Simulation summary

We ran r²SCAN+D4 on Ag₁₅In₄Sb [P4/mmm, no. 123] and found that its density of states within about 0.4 eV of the Fermi energy is 0.283 states/eV per atom.